DFT results

formula & space group & system & functional & remark & result \\
\hline
polar Pca2₁ phase of HfO$_2$ with 6.25 cat.% Y and compensating vacancies on 1.56% of O sites, the Y filling adjacent cation planes perpendicular to b in turn & - & stress-free, Hf30Y2O63 cell, uniform polarization reversal with oxygen crossing the cation planes, through Pbcm & DFT-LDA & not checked against measurements & ferroelectric switching barrier 163.9 meV per formula unit; energy of the switched state relative to the initial state, with the dopant sites unchanged -0.2 meV per formula unit; ferroelectric polarization P$_s$ along c, half of the total reversal 2P_s 66.5 μC/cm2 \\
Si on the Ni site at the Σ11 (113)[1$\bar{1}$0] symmetric tilt grain boundary in fluorite NiSi$_2$ & - & most stable site, one antisite atom per 0.72 nm² & r²SCAN & - & nearest-neighbor Si-Si separation around the Si antisite 2.33 Å; Bader charge of the antisite Si atom 0.05 e; V$_{Voronoi}$ of the Si antisite atom 14.8 Å³ \\
amorphous HfO2 with 6.7 OH per nm² & - & reaction O-H* + Hf(MeCp)2Me(OMe) → O-Hf(MeCp)2(OMe)* + CH4 (Hf(MeCp)2Me(OMe) = methoxo(methyl)bis(methylcyclopentadienyl)hafnium) at a full inhibitor layer of butylphosphonic acid (bound by BuPO3H2 + OH* → PC4H10O3* + H2O; 3.3 per nm²), 1.19 nm² cell, gas at 10 Pa & transition-state theory on HSE06-D3(BJ)//r2SCAN+rVV10 & not checked against measurements; a spectator ligand has slipped on or left its metal; an unconfirmed saddle; one patch of a glass that a learned potential made; the separated products may be too high; with estimated vibrations & log₁₀ of the net reaction rate per surface site (s⁻¹) at 150 °C, side reactions ignored -25.3; log₁₀ of the net reaction rate per surface site (s⁻¹) at 250 °C, side reactions ignored -21.4; log₁₀ of the net reaction rate per surface site (s⁻¹) at 350 °C, side reactions ignored -18.7 \\
CH$_3$C(CH$_3$)NC(CH$_3$)N on the mixed cobalt/silicon-terminated CoSi (100) surface & - & - & rev-vdW-DF2 & - & Bader net charge Q$_{ads}$ -1.10 e; ΔΦ upon adsorption (1 adsorbate per 1.17 nm²) -0.78 eV; ω$_{max}$ of the adsorbate (harmonic) 3049 cm⁻¹ \\
fcc Cu symmetric tilt Σ5 (310)/[001] GB with Mg solute & - & substituting on the most open Cu site, one solute atom per 0.81 nm² & r²SCAN & this method missed its lab check & E$_{seg}$ relative to a substitutional site in bulk Cu (negative if bound) -0.93 eV \\
addition WO2Cl2(g) + BH3(g) → WH(O)(BH2O)Cl2(g) & - & - & CCSD(T)//ωB97X-D3(BJ) & not checked against measurements & 298 K reaction enthalpy -82.4 kJ mol⁻¹ \\
Mo$_3$Si & Pm$\bar{3}$n & Si_Mo–V_Mo defect complex & RPBE & the same calculation in r2SCAN missed its lab check on diffusion in compounds & effective E$_f$ of the defect in stoichiometric material at 300 °C 3.41 eV \\
diamond cubic Si & Fd$\bar{3}$m & vacancy–aluminum complex ($\mathrm{V_{Si}}$–$\mathrm{Al_{Si}}$), charge -1, spin 1, about D3d symmetry & DD-PBE0 on HSE06 geometries & the ground state is unsure & total net spin on aluminum atoms 0.04 electrons; total net spin on silicon atoms 1.96 electrons \\
alpha-Ge & - & substitutional tantalum impurity, charge -1, 2 unpaired electrons & HSE & from a small supercell, whose images affect the defect strongly & Ta self-force constant (same in all directions) 15.6 eV/Å² \\
gaseous FeOCl & - & name: chlorooxoiron & ωB97M-V//ωB97X-D3(BJ) & the quartet is spin-contaminated, so the true gap may differ much; a ground state's spin is unsure & quartet-state electronic energy with respect to the sextet state 0.14 eV \\
the aqueous equilibrium [Si(OH)4] + C2H2O4 ⇌ [Si(C2HO4)(OH)3(H2O)] & - & ligand, in any protonation state: oxalate & LC-ωPBE-D3(BJ)/SMD//B3LYP-D4 with no outer waters & not checked against measurements, and ωB97M-V/SMD's mean absolute error on binding constants is 8.1 log units & log K$_{eq}$ at 25 °C -8.1 \\
gaseous Ti(NH2)(NMe2)2 & - & name: amidobis(dimethylamido)titanium & r2SCAN-D4//ωB97X-D3(BJ) & not checked against measurements & first vertical ionization energy 5.72 eV; adiabatic ionization energy 5.65 eV \\
layer-ordered wurtzite GaN with Sc on 50% of cation sites, filling one basal plane after the next adjacent one & - & stress-free, Ga24Sc24N48 cell, uniform polarization reversal through the layered hexagonal structure & r²SCAN & not checked against measurements & ferroelectric switching barrier 111.7 meV per formula unit; energy of the switched state relative to the initial state, with the dopant sites unchanged 0.0 meV per formula unit \\
amorphous carbon-doped silicon oxide (SiCOH) with a methyl/Si molar ratio of two thirds (represented by Si$_{27}$C$_{18}$O$_{45}$H$_{54}$) & - & one CO molecule & r2SCAN on r2SCAN+rVV10 geometries & not checked against measurements; the glass is a bond-switching model & dissolution energy at the most favourable site (referenced to the free gas, negative for binding, 5-cell median) -0.07 eV \\
In-Ga-Zn oxide (amorphous, 1:1:2 metal atomic ratio) & - & Ga atom (bonded to 4 O at 1.84 to 1.88 Å), defect-free, quenched sample 6 & HSE06 on r2SCAN geometries & such values missed their lab check; a learned potential made the glass; the sign means little, as η is near 1 & ⁷¹Ga NMR quadrupolar coupling parameter C_Q -11.1 MHz \\
reaction Mo((CH3)3CN)2(N(CH3)2)2* → Mo(CH3C(CH2)(CH3)N)((CH3)3CN)(N(CH3)2)2* + H* on Mo(110) precovered with 9.1 NH per nm² & - & 1.75 nm² cell & optB88-vdW//rev-vdW-DF2 & the same calculation in rev-vdW-DF2 missed its lab check on clean surfaces' barriers; it may split as it lands; the layer rearranges into a higher form than its reference, and a lower one may exist; getting through the layer probably has a higher barrier & forward activation barrier from the adsorbed reactant 0.80 eV \\
Nb & Im$\bar{3}$m & As_Nb at the (112) CTB, after sliding sideways from the ideal structure & RPBE on r2SCAN geometries & not checked against measurements; the reference site may not be converged & E$_{seg}$ at the site nearest the fault plane, negative for binding -0.151 eV \\
CH3C(CH2)(CH3)N adsorbed on W(110) & - & - & rev-vdW-DF2 & - & Bader net charge Q$_{ads}$ -1.33 e; ΔΦ upon adsorption (1 adsorbate per 1.14 nm²) -0.64 eV; ω$_{max}$ of the adsorbate (harmonic) 3015 cm⁻¹ \\
underdense amorphous InGaZnO$_4$ of density 5.24 g/cm³ & - & In atom (bonded to 4 O; 2.21 Å from the defect) at an O vacancy (charge +2; the missing O was bonded to 1 In, 1 Ga and 1 Zn; nearest metals In at 2.2 Å, Zn at 2.2 Å, Ga at 2.8 Å, Zn at 3.1 Å and In at 3.5 Å) & HSE06 on r2SCAN geometries & such values missed their lab check, which had only other elements; a learned potential made the glass; includes a lasting rearrangement of the glass & C_Q(¹¹⁵In) 274 MHz \\
(0001) surface of β-Si$_3$N$_4$ covered by 6.0 NH$_2$ and 6.0 NH per nm² & - & reaction Hf-N-H* + AlCl3 → Hf-N-AlCl2* + HCl (next cycle's ligand exchange; following N-H* + HfCl4 → N-HfCl3* + HCl and then N-HfCl3* + NH3 → N-HfCl2(NH2)* + HCl and then N-HfCl2(NH2)* + NH3 → N-HfCl(NH2)2* + HCl and then N-HfCl(NH2)2* + NH3 → N-Hf(NH2)3* + HCl; the grafted Hf is bonded to one N and two NH2 of the surface), 1.50 nm² cell & transition-state theory on r2SCAN+rVV10 & this method missed its lab check on barriers; the products lie above the transition state; the saddle may be that of another motion & log10 k$_{ads}$→TS (k in s⁻¹) at 100 °C -2.4; log10 k$_{ads}$→TS (k in s⁻¹) at 200 °C 0.9; log10 k$_{ads}$→TS (k in s⁻¹) at 300 °C 3.1; log10 k$_{ads}$→TS (k in s⁻¹) at 400 °C 4.6 \\
5-layer stack of BN in Ab Bc Cb Ac Ca stacking & - & sites lettered from the bottom, anions in capitals & optB86b-vdW & not checked against measurements & difference in mean electrostatic potential at the atomic sites (layer 2 minus layer 1, counted from the bottom) 161.0 mV; difference in mean electrostatic potential at the atomic sites (layer 3 minus layer 2, counted from the bottom) 1.1 mV; difference in mean electrostatic potential at the atomic sites (layer 4 minus layer 3, counted from the bottom) -141.7 mV; difference in mean electrostatic potential at the atomic sites (layer 5 minus layer 4, counted from the bottom) -25.9 mV \\
CH$_3$F on the mixed nitrogen/titanium-terminated TiN (100) surface & - & - & r2SCAN+rVV10//rev-vdW-DF2 & the same calculation in rev-vdW-DF2 missed its lab check on binding energies & adsorption Gibbs free energy ΔG$_{ads}$(T, p) at T = 200 °C and p = 10 Pa, harmonic approximation 0.58 eV; adsorption Gibbs free energy ΔG$_{ads}$(T, p) at T = 300 °C and p = 10 Pa, harmonic approximation 0.78 eV; adsorption Gibbs free energy ΔG$_{ads}$(T, p) at T = 400 °C and p = 10 Pa, harmonic approximation 0.99 eV \\
CaPd$_3$O$_4$ & Pm$\bar{3}$n & r2SCAN structure & LAK + Boltzmann transport with a constant relaxation time & the same calculation in r2SCAN missed its lab check on Hall coefficients for a constant mean free path; it has a gap, or nearly one, in some functional, so may be no metal & weak-field ordinary Hall coefficient at 295 K 39.6 ×10⁻¹⁰ m³/C \\
In-Ga-Zn oxide (amorphous, 5:1:6 metal atomic ratio) & - & O atom (of a hydroxyl; neighbours In at 2.15 Å (which has 5 O), In at 2.20 Å (6 O), Zn at 2.27 Å (5 O); H at 0.973 Å; 0.97 Å from the defect) at interstitial H (charge +1; as a hydroxyl; nearest metals Zn at 2.3 Å, In at 2.4 Å, In at 2.5 Å, Zn at 2.6 Å and In at 3.0 Å), 1 eV broadening, energy scale calibrated to ZnO's measured peak & LAK with a full core hole on r2SCAN geometries & such values missed their lab check; a learned potential made the glass & E$_{onset}$ (O K-edge, σ = 0.25 Mb) 533.64 eV; center of mass of the O K-edge XAS spectrum between 528 and 548 eV 539.14 eV; energy of the 1st of 2 peaks in the oxygen K-edge X-ray absorption spectrum 536.4 eV; O K-edge XAS peak position (peak 2 of 2) 538.9 eV \\